Simulation summary

nickel chromium fluoride NiCrF₆ [R-3] by vdW-DF-C09 (remark: not the ground state) => magnetic moment 0.50 μB/atom
manganese germanide Mn₃Ge [Fm-3m] by DFT (PBEsol) (remark: doubtful) => lowest optical phonon at the zone centre (negative if imaginary) 208.1 cm⁻¹
CuGaTeS [Cc] by r2SCAN meta-GGA => electron effective mass 0.12 m_e
w-BN, +2.4% axial strain along [1-100] at fixed cross-section by GFN1-xTB (tight binding) => energy relative to the unstrained cell 9.209 meV/atom, uniaxial stress, positive in tension 20.37 GPa
Ga₃NPSb [P3m1], strained +1.5% in shear between [0001] and [11-20] by DFT (PBEsol) => computed band gap 0.00 eV
PtAg2Cu3 [P2/m] by r2SCAN meta-GGA => density of states within about 0.2 eV of the Fermi level 0.301 states/eV per atom
intermetallic LaZrCo₂Sn₂ [P-3m1] by DFT (PBEsol) => bulk modulus 100 GPa
InAlBAs3 [Pmn21] by PET-OMAD-S (machine-learned potential) => elastic Debye temperature 338.8 K
intermetallic SrMg₂Bi₂ [I4/mmm] by optB88-vdW => lowest optical phonon at the zone centre (negative if imaginary) 52.57 cm⁻¹
lutetium selenide Lu₂Se₃ [C2/c] by DFT (PBEsol) => energy relative to the R-3c structure -17.49 meV/atom
AlSiTe [R-3m], strained +3% in shear between [1-100] and [0001] by rev-vdW-DF2 => energy relative to the unstrained cell 1.076 meV/atom, shear stress 0.439 GPa
tin lead silicide Sn₂Pb₅Si [P3m1] by WC (remark: doubtful: it includes the strain energy of another functional's geometry) => formation energy 0.31 eV/atom
ScSF [P4/nmm] by GAM (remark: doubtful) => mean electronic relative permittivity 8.069, long-wavelength refractive index (mean over directions) 2.841
NaMgIrH6 [F-43m] by SCAN => hole mass (harmonic mean over directions) 0.974 m_e
zinc blende MnO by r2SCAN meta-GGA => magnetic moment 2.50 μB/atom
barium calcium oxide Ba₂CaO₃ [C2/c] by DFT (PBEsol) => static dielectric constant 23.7
SnBiO₂Br [I4mm] by rev-vdW-DF2 => lowest optical phonon at the zone centre (negative if imaginary) 77.59 cm⁻¹, mean lattice thermal conductivity at 300 K 4.571 W/(m K), lattice thermal conductivity across the c axis at 300 K 6.325 W/(m K), lattice thermal conductivity along the c axis at 300 K 1.062 W/(m K), mean lattice thermal conductivity at 300 K with a single isotope of each element 4.594 W/(m K)
intermetallic BaMg₂Cu₂ [I4/mmm], at the lattice parameters of CaMg₂Cu₂ by r2SCAN meta-GGA => mean distance to the nearest neighbour 2.713 Å, mean distance from the Ba site to its 16 nearest neighbours 3.401 Å
GaSe [P63/mmc], on the lattice of GaS by DFT-LDA => computed band gap 0.67 eV [lab value: unstrained GaSe (hexagonal, P63/mmc): band gap = 2.09 eV]
NaBeP [P63/mmc] by DD-RSH-CAM => computed band gap 2.38 eV
BaMgPd2Zn [I-4m2] by DFT (PBEsol) => lowest optical phonon at the zone centre (negative if imaginary) 82.73 cm⁻¹, resistivity from phonons at 300 K (in the basal plane) 11.96 μΩ cm, resistivity from phonons at 300 K (along c) 26.27 μΩ cm, electron-phonon coupling constant λ 0.223, electrons' mean free path at 300 K 14.46 nm
magnesium cadmium zinc oxide MgCd₂Zn₅O₈ [P3m1] by SCAN0 => computed band gap 2.69 eV
Na₂H₆GeO₆ [R-3] by DFT (PBEsol) => formation energy -1.40 eV/atom
Ge₄RuP₄ [P1] by DFT (PBEsol) => hole mass (harmonic mean over directions) 1.152 m_e, shear modulus (Hill average) 77.39 GPa, Young's modulus (Hill average) 189.2 GPa, Poisson's ratio (Hill average) 0.222, longitudinal speed of sound in a polycrystal 6.387 km/s
intermetallic Ru₂RhNi [P2/m] by DFT (PBEsol) => lowest optical phonon at the zone centre (negative if imaginary) 105.7 cm⁻¹, electron-phonon coupling constant λ 0.550, electrons' mean free path at 300 K 4.158 nm
indium aluminum arsenide In₅AlAs₆ [P-4m2], at the lattice parameters of In₅AlP₆ by HSE06 hybrid DFT => computed band gap 1.34 eV
BaAsO3 [Fm-3m] by HSE06 hybrid DFT => computed smallest direct gap 2.807 eV
lutetium indium selenide LuInSe₂ [R3m], (0001) in-plane biaxial strain of +1% by r2SCAN+rVV10 => energy relative to the unstrained cell 1.439 meV/atom, mean in-plane stress, positive in tension 0.836 GPa
Na₂LiAc₃Sb₃H₃ [R32] by r2SCAN meta-GGA => bulk modulus 51 GPa
ordered In₀.₁₂₅Ga₀.₈₇₅As [R3m] by SOGGA (remark: doubtful: it includes the strain energy of another functional's geometry) => formation energy -0.25 eV/atom
intermetallic Pd₂NiSn [Fm-3m] by LAK => formation energy -0.20 eV/atom
BeZn₃S₃Se [R3m] by r2SCAN meta-GGA => volume 19.1 Å³/atom